bare 4H-SiC(11-20), Hf atom (bonded to 4 N, and to C of the surface) of intact adsorbed Hf(NMe2)4, coverage 0.93 × 10¹⁴ cm⁻²; HSE06 ΔSCF on r²SCAN+rVV10 geometries (remark: not checked against measurements; partly dissociated, with a bond stretched by over 18%; less sure, as electrons probably drifted into a level that the hole pulls down; less sure for a transition metal in a compound); ΔEb(Hf 4f7/2) with respect to Hf with 4 N nearest neighbors in gaseous Hf[N(CH3)2]4 2.18 eV
corundum (aluminium oxide), Ca_Al-N_O, charge +1, spin 1/2, about C1 symmetry, nucleus: O with 3 Al at 1.85 to 2.13 Å, 2.18 Å from the atom with the most spin; HSE (remark: this charge is never the stable one); ¹⁷O HFC principal value Aii (lowest in magnitude) -54.6 MHz; ¹⁷O A-tensor eigenvalue of intermediate magnitude -55.4 MHz; ¹⁷O principal hyperfine coupling constant (largest in magnitude) -182 MHz; core spin-polarisation contribution to A_iso(¹⁷O) 34.9 MHz
Ge(001)-2×1 surface without adsorbates, band of the Ge-P stretch of PH2 bonded to Ge (one mode per cell) at the reacting site after the step PH3(g) → PH2* + H* (at the two atoms of one dimer (bare Ge and bare Ge)), lateral cell size 2.6 nm²; GGA-PBEsol (remark: not checked against measurements; the product may have lower forms; rough, from few k-points); in-plane IR intensity per cell (x + y) 2.8 km/mol
amorphous Ga-Zn oxide (Ga:Zn = 5:1), O atom (bonded to 3 Ga at 1.83 to 1.88 Å), defect-free, quenched sample 5; HSE06 on r²SCAN geometries (remark: such values missed their lab check; a learned potential made the glass); ¹⁷O NMR quadrupolar coupling parameter C_Q 6.13 MHz
RuF5/AlH3(N(CH3)3) thermal ALD process for RuAl on Al-terminated RuAl(100), doses: 10 Pa for 2 s then 100 Pa for 10 s, with 5 s purges; a mean-field microkinetic model on r²SCAN+rVV10//rev-vdW-DF2 (worse than guessing on published processes) (remark: this model missed its lab check; some by-products' volatility is assumed; saturation is unsure, as dense layers rebuild the surface; no growth of RuAl, with solid AlF3 favoured; that may be false, as this functional puts deposition too far uphill; the outcome rests on a by-product's vapour pressure, which is very unsure; a gap in growth may be false, as a full layer can jam in the model); net growth per cycle of aluminum at a deposition temperature of 200 °C 0.00 atoms/nm²; net growth per cycle of ruthenium at a deposition temperature of 200 °C 0.00 atoms/nm²
hydrogen-passivated silicon (001) 2×1 surface having SB steps with rebonded edge atoms, reaction SiH3(g) + H* → SiH4(g) (abstraction by a radical) at a surface Si atom that is rebonded to a step, 4.73 nm² slab cell; RPBE//r²SCAN+rVV10 (remark: r2SCAN+rVV10 missed its lab check on barriers; a barrierless path may exist); TS energy vs. separated reactants 0.12 eV; reverse reaction barrier relative to the adsorbed product state 0.48 eV
reaction cyclo[CCCHCHCHCH]* → CCHCHCHCHC* on Si/Ti-terminated C54-TiSi2(131) (axes a < b < c); harmonic transition-state theory on r²SCAN+rVV10//rev-vdW-DF2 (remark: the same calculation in rev-vdW-DF2 missed its lab check on barriers; a much lower path may exist); log10 k_fwd (s⁻¹) at 200 °C -3.3; log10 k_fwd (s⁻¹) at 300 °C -0.2; log10 k_fwd (s⁻¹) at 400 °C 2.0; lg(k_rev/s⁻¹) at 300 °C 3.7
organosilicate glass (SiCOH) with CH3/Si = 1 (Si22C22O33H66 model), reaction Si-CH3 + HBr → Si-Br + CH4 of one molecule with one Si-CH3 bond, one 1.84 Å bond taken as representative, with the attacked Si bonded to O at 1.62, 1.63, 1.63 Å and C at 1.84 Å and the leaving C bonded to 3 H and 1 Si at 111°, 111° and 111° to the bond; r²SCAN+rVV10 (remark: this method missed its lab check on reaction energies; the glass is a bond-switching model); ΔE_rxn (vs. free molecule + empty glass, by-product removed to the gas phase, negative = favourable) -1.02 eV
SiH3SiH2SiH2 adsorbate on delta-Ni2Si(100) indexed with b < a < c, Ni termination, precovered with Cl at 5.7 nm⁻², simulation cell of 1.05 nm² in the surface plane; rev-vdW-DF2 (remark: an adsorbate has partly split); shortest Si-Ni distance (adsorbate Si, surface Ni) 2.20 Å; shortest bond from adsorbate Si to surface Si 2.49 Å; shortest H-Ni distance (adsorbate H, surface Ni) 1.61 Å; longest Si-H bond length in the adsorbate 1.65 Å; largest Si-Si bond length inside the adsorbate 2.67 Å
cleavage of Si-O in Si(CH2OH)(OH)2-OSiH3 by HF in water, Si(CH2OH)(OH)2-OSiH3 being a cluster model of either a low-k film or a silane monolayer, 1 M etchant, 3 more waters treated explicitly, associative channel; ωB97M-V/SMD//B3LYP-D4 (remark: this method missed its lab check); activation free energy at 25 °C (largest rise from the reactants or any earlier minimum) 51.3 kJ/mol; log10 k (Eyring, per bond, k in s⁻¹, 25 °C, 1 M etchant) 3.8; base-10 logarithm of the second-order rate constant per bond in L/(mol·s) from the Eyring equation at 25 °C and infinite dilution 3.8
TiAlN2 (I4_1/amd), C bound to the Ti vacancy, C bonded to 1 N atoms, one Al shifted from its own site to the Ti sublattice, host N off-site; PBEsol on rescaled r²SCAN geometries (remark: not checked against measurements; a site further from the vacancy may bind it more; the lone vacancy reconstructs, with one Al atom moved from its own site to a site of Ti); Eb of interstitial C to the vacancy (no ZPE, Eb > 0 for attraction) 0.08 eV; C–vacancy binding energy (relative to interstitial C, positive for attraction, with r2SCAN ZPE correction) 0.08 eV
beta-gallia (C2/m), K_Ga, at the Ga site with 6 O neighbors (average distance 2.00 Å), spin moment 1 μB in the +1 charge state and 0 μB in the 0 charge state; DD-r²SCAN (remark: the same atoms are lower as another defect; the host also self-traps holes; from an extrapolated curve; such barriers missed their lab check, and real ones can be far lower); classical barrier for hole capture at charge state 0 (configuration-coordinate diagram) 0.09 eV
short-circuited TiN(111)/wz-Al0.67Sc0.33N(0001)/TiN(111) heterostructure with each electrode terminated by its Ti plane, 8 cation planes thick, ordered alloy with zigzag chains of the rarer cation, rock-salt TiN strained to fit the film, abrupt single-domain model, polarized from bottom to top, with one added N atom in the layer of cation plane 2 from the bottom, one per 55 Å², neutral cell, planes counted from the interface that the polarization points away from; r²SCAN+rVV10 (remark: not checked against measurements; the electrode is strained by up to 5.6%); out-of-plane polar cation–anion displacement in cation layer 1 0.71 Å; out-of-plane polar cation–anion displacement in cation layer 2 0.54 Å; out-of-plane polar cation–anion displacement in cation layer 3 0.51 Å; out-of-plane polar cation–anion displacement in cation layer 4 0.52 Å; out-of-plane polar cation–anion displacement in cation layer 5 0.53 Å; out-of-plane polar cation–anion displacement in cation layer 6 0.53 Å
H-covered InN(000-1) surface, reaction NH2(g) + H* → NH3(g) (abstraction by a radical) at a surface N atom, H on 3 of every 4 surface atoms, 1.30 nm² slab cell; r²SCAN+rVV10; net Bader charge of the reacting H atom at the saddle point 0.42 e
the gas-phase protolysis WF6 + HBr → WBrF5 + HF; r²SCAN-D4//ωB97X-D3(BJ) (remark: the same calculation in ωB97M-V missed its lab check on transition metals' reaction enthalpies); ΔH_rxn at 298 K 45.8 kJ/mol
AlN(10-10) with all outermost Al and N atoms singly capped by F and H respectively, etch step *Al + *NH2 + HBr(g) → *Al-Br + NH3(g) (HBr turning NH2 into NH3; once the site has reacted with 1 HBr), periodic slab with a lateral area of 0.93 nm²; r²SCAN+rVV10 (remark: the reference surface relaxed to a lower form; the saddle covers only a later part of the step; charges from the smooth valence density); net Bader charge on the N atom involved in the reaction at the transition state -1.63 e; net Bader charge on the Br atom involved in the reaction at the transition state -0.69 e; net Bader charge on the H atom involved in the reaction at the transition state 0.47 e
O vacancy with added F near the interface of SiO2 on the polar faces of 4H-SiC (model 3), depth 0.8 Å from interface 1 into amorphous SiO2, 4H-SiC Si face (0001); HSE (remark: one site in one model; shallow levels aren't counted; the passivant doesn't stay bonded at the defect; its depth differs with its charge); stable charge state at the VBM of 4H-SiC 1 e; q at EF = E_CBM (4H-SiC) -1 e
pristine platinum (111) substrate, intact adsorbed SiMe3Cl, coverage 0.94 × 10¹⁴ cm⁻²; r²SCAN on r²SCAN+rVV10 geometries (remark: at best metastable, as a reacted form is lower); work function of the adsorbate-covered surface 4.62 eV
fluorinated monoclinic HfO2(-111) surface (18.3 F/nm²), C atom (bonded to 3 H and N; one of 6 alike) of intact adsorbed SiH(NMe2)3, coverage 0.76 × 10¹⁴ cm⁻²; r²SCAN on r²SCAN+rVV10 geometries (remark: the surface is metastable, as it has a lower form; a bond of the surface opens); Bader effective charge of carbon in the ground state 0.26 e; Bader charge of C with the core hole (hole charge included) -0.81 e; core-hole-induced increase in the adsorbate's Bader electron count (overestimates CT) 0.08; difference between the highest and lowest initial-state C 1s shifts of like atoms 0.71 eV
reaction Ni(EtCp)2(g) + 39/5 H2(g) → Ni(s) + 28/5 C2H4(g) + 14/5 CH4(g); ωB97M-V with measured sublimation enthalpies (remark: this method missed its lab check); reaction enthalpy at 298 K -1.64 eV
amorphous Hf0.5Zr0.5O2 on amorphous SiO2, Si atom (bonded to 4 O at 1.58 to 1.65 Å; 3.3 Å from the defect's centre; 0.7 Å into the amorphous SiO2 from the interface) at interstitial H (charge -1; 0.5 Å into the amorphous SiO2 from the interface) in a stack; r²SCAN ΔSCF on HSE06 geometries (remark: atoms' shifts narrowly missed their lab check; one small model of the interface; includes a wider rearrangement of the stack; the frozen core made Si's shifts 12% too large in test molecules); Si 2p core-level shift (CLS) referenced to the same atom in the defect-free cell 0.38 eV
amorphous ternary oxide containing indium and zinc in a mole ratio of 1 to 5, O atom (bonded to 2 In and 2 Zn; 3.32 Å from the defect) at an O vacancy (charge +2; the missing O was bonded to 1 In and 2 Zn; nearest metals In at 2.1 Å, Zn at 2.3 Å, Zn at 2.4 Å, Zn at 3.1 Å and Zn at 3.1 Å); r²SCAN (remark: not checked against measurements; a learned potential made the glass; without the cell's charged background, about 0.2 eV higher per unit of positive charge; with the core hole its sign may differ); ΔEB(O 1s, initial state) with respect to the pristine-film O average -0.32 eV; change in the atom's initial-state O 1s binding energy on introducing the defect -0.12 eV
trisilylamine adsorbed on chlorinated rutile TiO2(110), with 2.6 terminal Cl and 2.6 bridging Cl per nm², molecular adsorption, coverage 0.87 nm⁻²; r²SCAN+rVV10 (remark: at best metastable, as a reacted form is lower in r2SCAN+rVV10); net QTAIM charge of the adsorbate 0.09 e; ΔE_vac on adsorption -0.43 eV
an adlayer of atomic H on Al/Cu-terminated η2-CuAl(001) (axes b < c < a), 1.23 nm² cell; optB88-vdW//rev-vdW-DF2 (remark: not checked against measurements; the surface itself rearranges; at best metastable in rev-vdW-DF2; may be far too high, as forms that rebuild the surface were set aside); integral formation energy per adsorbate at 23.5 nm⁻², referred to gaseous H2 0.08 eV
P4mm KNbO3(001) ferroelectric capacitor with SrO-terminated SrMoO3(001) top and bottom electrodes in short circuit, 17 cation planes thick, ending in NbO2, cubic perovskite SrMoO3 strained to fit the film, started as one domain, polarity named as it started; r²SCAN+rVV10 (remark: not checked against measurements; the film split into two opposed domains, so its polarization and field are only means; carriers spilled into the film in r2SCAN+rVV10, so barriers and fields reflect a pinned band edge, not the interface); OOP polarization at E = 0 for the atomic configuration at the center of the film 10.4 μC cm⁻²
hafnium zirconate (Pc), Mg_Hf-Ti_Hf, 0 charge state, polar o-phase, Hf and Zr ordered on alternate (001) planes; r²SCAN; Bader charge of one O atom 3.0 Å from the defect center -1.35 e; Bader charge of one O atom 3.1 Å from the defect center -1.31 e; Bader charge on a single O atom at 3.2 Å from the defect centre, the lower of 2 distinct values there -1.31 e; q_Bader(O) for one atom 3.2 Å from the defect center (higher of 2 distinct values at this distance) -0.78 e; Bader charge of one O atom 3.6 Å from the defect center -1.23 e; Bader charge of one O atom 3.8 Å from the defect center -1.35 e
low-density non-crystalline InGaZnO4 (mass density 4.75 g/cm³), O atom (bonded to 1 Ga and 2 Zn; 3.34 Å from the defect) at two interstitial H from a split H2 (charge 0; as one H on metal and a hydroxyl; the metals nearest to either H are In at 1.7 Å, Zn at 2.4 Å, Zn at 2.4 Å, In at 2.8 Å and Zn at 3.4 Å); HSE06 on r²SCAN geometries (remark: such values missed their lab check; a learned potential made the glass; the structure isn't a minimum in HSE06); ¹⁷O NMR quadrupolar coupling parameter C_Q 5.29 MHz
aqueous [Mo(C3H2O4)(H2O)4]⁺, octahedral, quartet, ligand bound by 2 carboxyl O; ligand, in any protonation state: malonate; ωB97M-V/SMD//B3LYP-D4 with 12 explicit outer waters; total IAO charge of the explicit outer hydration shell 0.48 e
amorphous ternary oxide containing indium and zinc in a mole ratio of 5 to 1, H atom (neighbours In at 1.91 Å (which has 5 O), In at 1.94 Å (5 O); nearest O at 2.67 and 2.80 Å) at interstitial H (charge -1; as H on metal; nearest metals In at 1.9 Å, In at 1.9 Å, In at 3.2 Å, In at 3.2 Å and In at 3.5 Å); HSE06 on r²SCAN geometries (remark: such values missed their lab check, which had only other elements; a learned potential made the glass; usually not the lowest form at this charge; includes a lasting rearrangement of the glass); ²H QCC (C_Q) 0.059 MHz; quadrupolar asymmetry 0.18
pristine (111) facet of Au, ordered monolayer of the phosphonic acid C4H11O3P (R-PO(OH)2 → RPO3* + H2, R = butyl); rev-vdW-DF2 (remark: not checked against measurements; without the herringbone reconstruction; a small difference, which magnifies errors); energy change per molecule added on taking the packing density from 3.43 to 3.92 per nm² (negative if energy is released) 1.4 eV; energy change per molecule added on taking the packing density from 3.92 to 4.58 per nm² (negative if energy is released) 1.4 eV
gas-phase dissociation AsMe2(SiMe3) → AsMe2 + SiMe3; CCSD(T)//ωB97X-D3(BJ) (remark: not checked against measurements); 0 K bond dissociation energy 2.85 eV
C (Fd-3m), Ag on C's site, net spin 2 μB at charge +1 and 3 μB at charge 0; HSE (remark: the spin is unsure); E(1+/0) - E_VBM 1.44 eV; E_CBM - E(1+/0) 3.85 eV